Simulation summary

- NaBi2 (C2/m): HSE06 with spin-orbit coupling Weyl node separation (nodes closest to EF, HSE06) 0.00 Å⁻¹, log10 of the conduction electron concentration in cm⁻³ at 300 K (HSE06) 20.4